DFT results

According to r2SCAN+rVV10, CoSi₂(111) with an Si-Co-Si surface trilayer, originally bare, with an adsorbed I density of 8.2 atoms nm⁻² (1.10 nm² slab cell) (remark: from a provisional projection) has a mean ICOHP of the I–Co bonds of added I with 1 Co and 1 Si neighbors of -0.98 eV, a mean I–Co BO from ICOBI for added I bound to 1 Co and 1 Si of 0.21, an I–Si ICOHP averaged over added I coordinated to 1 Co and 1 Si of -3.83 eV and a mean I–Si ICOBI bond order of added I atoms bonded to 1 Co and 1 Si of 0.62.